Calculated properties

Calculations on the reaction Zr* + 4 F* + 2 H2(g) → Zr vacancy + ZrH2F2(g) + 2 HF(g) at a top Zr atom (originally bonded to already come out onto the surface, 6.4 Å from its site, and has 6 F) on F-covered monoclinic ZrO₂(1̄11), 18.0 F atoms/nm² (on a reconstructed surface, cell area 1.33 nm²) with HSE06-D3(BJ)//r2SCAN+rVV10 (remark: r2SCAN+rVV10 missed its lab check on which materials etch; the surface has many rebuilt forms, and lower ones may exist; the surface is metastable, as it has a lower form) yield a ΔE_rxn per atom removed (overall reaction) of 6.71 eV.
With r2SCAN+rVV10, we obtain for the etch step *TiBr + HBr(g) → *TiBr-Br + H (on 1 O) (HBr splitting its H-Br bond; once the site has reacted with 1 HBr) on clean rutile TiO₂(110) surface (1.15 nm² surface cell) (remark: not checked against measurements; a barrierless path may exist; a higher saddle may lie on the way; a lower path may exist; sensitive to the slab's thickness; the saddle covers only a later part of the step) a ΔE‡ relative to the adsorbed state of 0.18 eV, an ETS − E_separated reactants of -0.17 eV and an overall barrier (largest rise from any state to a later one) of 0.18 eV.
With r2SCAN+rVV10, we obtain for polar o-HfO₂ with 3.12% of the cations replaced by Ba and 1.56% of the O sites left vacant as compensation ((111) film with εxx = εyy = +3% in the film plane, one Hf₃₁BaO₆₃ SQS supercell, homogeneous reversal, former spacer layers carrying the polarization afterwards and former polar layers acting as spacers) a mean anion travel with respect to the cation sublattice of 0.467 Å and a path-averaged dynamical charge of the anion of -1.92 e.
With B2GP-PLYP-D3(BJ)//ωB97X-D3(BJ), we obtain for the gas-phase dissociative ionization e⁻ + MoO2Cl2(NMe3) → MoOCl2(NMe3)⁺ + O + 2 e⁻ (remark: not checked against measurements) a thermodynamic threshold (T = 0 K) of 12.81 eV.
Calculations on a C atom (in C2H5Zn; bonded to 2 H, C and Zn) of reacted ZnEt2 (split into C2H5Zn (on O) and C2H5 (on In)) on clean a-InGaZnO₄ slab (adsorbed at an areal density of 0.86/nm²) with r2SCAN on r2SCAN+rVV10 geometries (remark: one small patch, and a learned potential made the glass; other products may be lower) yield a C Bader charge (ground state) of -0.31 e, a q_Bader(C) with the core hole (hole charge included) of -1.15 e and a screening electrons gained by the adsorbate with the core hole (Bader count, which overstates charge transfer) of 0.17.
With r2SCAN, we obtain for the point defect V_Mo (q = 0) in cubic trimolybdenum silicide in Pm3̄n, cubic (Mo chemical potential set to that of the pure element) (remark: not checked against measurements) a defect formation enthalpy ΔHf of 2.24 eV.
Calculations on a Zn atom (neighbours O at 1.97, 1.97 and 2.07 Å; nearest metal Ga at 2.79 Å; 1.37 Å from the defect) at an O vacancy (charge +1; the missing O was bonded to 1 Ga and 3 Zn; nearest metals Zn at 1.4 Å, Ga at 1.6 Å, Ga at 3.2 Å, Zn at 3.2 Å and Ga at 3.6 Å) in amorphous indium gallium zinc oxide with an atomic ratio of In:Ga:Zn = 1:3:2 with LAK on r2SCAN geometries (remark: not checked against measurements; a learned potential made the glass; the isotropic part lacks core polarization; this form is never the stable one in HSE06) yield an isotropic HFCC of ⁶⁷Zn of 330 MHz, a smallest-magnitude ⁶⁷Zn A-tensor principal component of 317 MHz, a principal ⁶⁷Zn hyperfine coupling constant of intermediate magnitude of 319 MHz and a ⁶⁷Zn hyperfine coupling Azz (largest-magnitude principal value) of 355 MHz.
With PBE0-D3(BJ)//ωB97X-D3(BJ), we obtain for gaseous Os(OH)4 (name: tetrahydroxoosmium) (remark: not checked against measurements) a vertical detachment energy of the anion of 2.62 eV.
With ωB97X-D3(BJ), we obtain for gaseous Se(SH) (name: (sulfanyl)selenium) a Se–S interatomic distance of 2.113 Å.
Calculations on the reaction Al(CH₃)₂* + ScI₃* → Al(CH₃)₂I* + ScI₂* on the Al/Sc-terminated Al₃Sc(111) surface with harmonic transition-state theory on rev-vdW-DF2 (remark: this method missed its lab check on barriers; the saddle is only one stage's, and another may be higher; the barrier may be too low, as DFT didn't follow the whole path; DFT didn't follow the whole path) yield a log₁₀(k1/s⁻¹), forward step, per site with θ = 1 for each adsorbed reactant, T = 200 °C of 2.6, a log₁₀(k1/s⁻¹), forward step, per site with θ = 1 for each adsorbed reactant, T = 300 °C of 4.6, a log₁₀(k1/s⁻¹), forward step, per site with θ = 1 for each adsorbed reactant, T = 400 °C of 5.9 and a 300 °C reverse rate constant per site at unit coverages, log10(k/s⁻¹) of 13.1.
With r2SCAN+rVV10//rev-vdW-DF2, we obtain for Ti(CH3CH(CH3)O)4 adsorbed on Si-terminated C54-TiSi2(111) precovered with 8.8 Si per nm² (1.82 nm² cell) (remark: the same calculation in rev-vdW-DF2 missed its lab check on clean surfaces; the search may have missed a lower arrangement of the layer; it binds differently on the clean surface) a ΔE_ads relative to the clean surface (positive = weaker adsorption) of 0.11 eV.
With scalar-relativistic r2SCAN, we obtain for the Al + Ni system (two neutral atoms in free space) (unrestricted formalism, lowest electronic state obtained) a 2M_S at R = 1.2 Å of 1, a 2M_S at R = 1.3 Å of 1, a 2M_S at R = 1.4 Å of 1, a 2M_S at R = 1.5 Å of 1, a 2M_S at R = 1.6 Å of 1 and a 2M_S at R = 1.8 Å of 1.
Calculations on C_Si-Naᵢ in alpha-quartz silica (charge +1, C1 symmetry, local vibrational mode: the 3rd highest of 5, in a phonon gap) with RPBE at r2SCAN's lattice (remark: its lab check passed, but had no case like this) yield a harmonic frequency of 915 cm⁻¹.
With r2SCAN+rVV10, we obtain for a surface O atom (bonded to 3 Mo, and to Al of the adsorbate; 0.2 Å above the adsorbate-free surface's top heavy atom) beside intact adsorbed AlCl3 on Mo(110)-(2×1) with 0.5 ML of O in threefold hollow sites (adsorbed at an areal density of 0.89/nm²) (remark: at best metastable, as a reacted form is lower) a min. O-Mo bond distance of 2.11 Å, a maximum bond distance r_max(O–Mo) of 2.25 Å and a d(O–Al_ads) of 1.78 Å.
With r2SCAN+rVV10, we obtain for tetragonal (P42/nmc) Hf0.5Zr0.5O2 with Y on 6.25% of the cation sites and compensating vacancies on 1.56% of the O sites (clamped to the polar phase's (001) plane at -3% biaxial strain, in its own lowest orientation, one quasi-random Hf15Zr15Y2O63 cell) (remark: this method missed its lab check) a direction-averaged clamped-strain static permittivity of 37.8, an out-of-plane static dielectric constant at fixed strain, with the fourfold axis along the film normal of 19.3, a lowest principal static dielectric constant at constant strain of 19.3, a middle eigenvalue of the static dielectric tensor at fixed strain of 42.5 and a largest principal static dielectric constant at fixed strain of 51.8.
With ωB97M-V/SMD//B3LYP-D4, we obtain for hydrolysis of the Si–N bond in the silicon nitride cluster model Si(NH₂)₃-NHSi(OH)₃ by water in aqueous solution (associative route in pure H₂O, 3 explicit waters in addition to the reactants) (remark: this method missed its lab check) an electronic energy of the third intermediate (an adduct) with respect to the isolated reactants of -61.6 kJ mol⁻¹, an electronic energy of TS4 (H transfer) relative to the separated reactants of -48.6 kJ mol⁻¹, a ΔEel for separated reactants → Int4 (adduct) of -59.3 kJ mol⁻¹, a relative electronic energy of the Si–N bond-breaking transition state TS5 (separated reactants as zero) of -40.3 kJ mol⁻¹ and an E_elec(PC) rel. to isolated reactants of -134.4 kJ mol⁻¹.
Calculations on the Ge(GeH₃)₂(SiH₃)-H + H₂O₂ reaction (aqueous Ge-H oxidation, cluster model of SiGe) (microsolvated by 3 additional waters, 1 mol/L etchant, concerted oxidation) with LC-ωPBE-D3(BJ)/SMD//B3LYP-D4 (remark: this method missed its lab check) yield a Gibbs free energy of the reactant complex relative to the separated reactants at 25 °C of 24.8 kJ mol⁻¹, a G(TS) − G(separated reactants) at 25 °C for the step that forms Ge–O and H–O, breaks Ge–H and O–O and transfers 4 H of 178.1 kJ mol⁻¹ and a product-complex free energy at 25 °C, referenced to the free reactants of -330.8 kJ mol⁻¹.
With ωB97M-V//ωB97X-D3(BJ), we obtain for gaseous PbF4 (name: lead tetrafluoride) (remark: not checked against measurements) a vertical ionization potential of 14.81 eV, an adiabatic IP of 13.53 eV, an electron affinity (vertical) of 3.22 eV, an electron affinity (adiabatic) of 4.01 eV and a vertical detachment energy of the anion of 4.83 eV.
With CCSD(T)//ωB97X-D3(BJ), we obtain for the reaction WF(OH)(g) + e⁻ → W(OH)⁺(g) + F⁻(g) + e⁻ (remark: not checked against measurements; a ground state's spin is unsure) a thermodynamic threshold (T = 0 K) of 10.37 eV.
Calculations on Os on Ir's site at the top of the slip by 1/6[11-2] on (111) in Ir in Fm-3m with r2SCAN (remark: not checked against measurements) yield a segregation energy at the site closest to the fault plane (negative = bound) of 0.091 eV, an E_seg at the most stable site near the fault, negative for binding of -0.065 eV and a change in fault energy per 1% of sites, estimated for a dilute random solid solution of 1.2 mJ/m².
Calculations on a C atom (in C7H12NOZr; bonded to 3 H and N; one of 2 alike) of the adsorbed product of the step O-Zr(C5H5)(NMe2)2* + H2O → O-Zr(C5H5)(NMe2)(OH)* + HNMe2 (earlier: ZrCp(NMe2)3 binds at O-H and loses NMe2 as HNMe2) on hydroxylated monoclinic ZrO₂ (1̄11) facet with 4.5 μ-OH groups per nm² (adsorbed at an areal density of 0.75/nm²) with PBEsol ΔSCF on r2SCAN+rVV10 geometries (remark: its lab check passed, but had no case like this; the product may have lower forms) yield a C 1s binding energy (referenced to the vacuum level of the adsorbate-free surface, calibrated to one measured line) of 289.97 eV.
With LAK with a full core hole on r2SCAN geometries, we obtain for an O atom (neighbours Zn at 1.91 Å (which has 4 O), Zn at 1.93 Å (4 O), Zn at 2.02 Å (3 O), Zn at 2.14 Å (3 O); 2.83 Å from the defect) at an O vacancy (charge 0; the missing O was bonded to 4 Zn; nearest metals Zn at 1.7 Å, Zn at 1.9 Å, Zn at 1.9 Å, Zn at 3.0 Å and In at 3.4 Å) in amorphous In-Ga-Zn oxide (In:Ga:Zn = 1:1:4) (remark: such values missed their lab check; a learned potential made the glass) an oxygen K-edge absorption threshold shift ΔE relative to the same atom in the absence of the defect of -0.71 eV and an O K-edge XANES centroid shift (same atom, with defect minus without) of -0.13 eV.
Calculations on monoclinic ZrO₂, space group P21/c, with Si substituted on 6.25% of the cation sublattice (lattice-matched to the polar phase's (001) plane under +1% biaxial strain, own minimum-energy orientation, cation disorder from a single Zr₃₀Si₂O₆₄ SQS) with r2SCAN+rVV10 yield a calculated density of 5.673 g cm⁻³ and an effective frequency of the polar phonons of 360 cm⁻¹.
With PBEsol on HSE06 geometries, we obtain for the point defect V_Si in 4H-silicon carbide in P6₃mc, hexagonal (4H polytype, charge -2, spin 1, on the quasi-cubic site of Si, about Cs symmetry, nucleus: Si with 4 C at 1.82 to 1.90 Å, 3.69 Å from the atom with the most spin, mean of 2 alike) (remark: not fully relaxed) a spin-up minus spin-down electron count in the atom's Voronoi cell of 0.012 electrons.